DFT results

[DFT (PBEsol)] RhAg2Ga [P4/mmm]: density of states within about 0.2 eV of the Fermi level = 0.236 states/eV per atom, mean Fermi velocity = 6.449 10⁵ m/s, shear modulus (Hill average) = 59.40 GPa, Young's modulus (Hill average) = 158.3 GPa, elastic constant C11 = 213.9 GPa, elastic constant C12 = 159.6 GPa